Calculated properties

HSE06 gives an O vacancy with added H near the interface of orthorhombic Hf0.5Zr0.5O2(100) on amorphous SiO2 (0.3 Å into the orthorhombic Hf0.5Zr0.5O2 from interface 1) (remark: one site in one model; the passivant doesn't stay bonded at the defect; includes a wider rearrangement of the stack; its depth differs with its charge; this method missed its lab check) a transition level above valence band of orthorhombic Hf0.5Zr0.5O2 (+3/+1) of 3.54 eV.